crystal; symmetry; method; result
Y6GeAs5; C2/m; r²SCAN; "unscreened plasma energy of free electrons 2.81 eV; least unscreened plasma energy over polarisations 2.76 eV; lowest plasmon 16.12 eV; sunlight absorbed by an opaque piece 62 %; daylight through a 10 nm film 48 %; width of hyperbolic range 0.00 eV"
BaCu4Sb2; R-3m; r²SCAN; "unscreened plasma energy of free electrons 3.51 eV; least unscreened plasma energy over polarisations 2.97 eV; lowest plasmon 12.15 eV; sunlight absorbed by an opaque piece 55 %; daylight through a 10 nm film 27 %; width of hyperbolic range 0.00 eV"
Au9SrZn3; C2/m; r²SCAN; "permittivity at 633 nm (ε1) -16; permittivity at 633 nm (ε2) 14"
Al3Au4InSr2; P-4m2; r²SCAN; "width of hyperbolic range 0.00 eV; mean interband ε2 from 800 to 2500 nm 46"
CaGa3Pd; I4mm; r²SCAN; "plasma frequency 6.16 eV; rms Fermi velocity 8.56 ×10⁵ m/s; resistivity times mean free path 11.5 ×10⁻¹⁶ Ω m²; lowest plasma frequency 5.97 eV; highest plasma frequency 6.25 eV; resistivity times mean free path along best axis 10.8 ×10⁻¹⁶ Ω m²"
Ag2GeLa2Si; P3m1; r²SCAN; "field gradient Vzz (Ge) -1.91 ×10²¹ V/m²; field gradient's asymmetry (Ge) 0.00; quadrupole coupling size (Ge) 9.06 MHz; highest NQR line (Ge) 1.51 MHz; field gradient Vzz (Si) -1.00 ×10²¹ V/m²; field gradient's asymmetry (Si) 0.00"
AuK4O4; I4/m; HSE06; calculated least direct gap 1.02 eV
La2N3Ti; C2/c; r²SCAN; calculated band gap 0.0 eV
As2Pd7Sb2Zn; I4/mmm; r²SCAN; resistivity times mean free path along worst axis 37.5 ×10⁻¹⁶ Ω m²
AlCmO3; R-3c; r²SCAN; "field gradient Vzz (Al) 0.21 ×10²¹ V/m²; field gradient's asymmetry (Al) 0.00; quadrupole coupling size (Al) 0.759 MHz; highest NQR line (Al) 0.228 MHz; field gradient Vzz (O) 2.06 ×10²¹ V/m²; field gradient's asymmetry (O) 0.64"
Ba7Bi3N2; Cmmm; r²SCAN+rVV10; "mean Bader charge (Ba) 1.24 e; mean Bader charge (Bi) -1.77 e; mean Bader charge (N) -1.69 e"
B4Li6O9; P21/c; r²SCAN; "shear modulus 27.0 GPa; Young's modulus 70.2 GPa; Poisson ratio 0.30; density 2.16 g/cm³; hydrostatic bulk modulus 48.6 GPa; universal anisotropy index 4.9"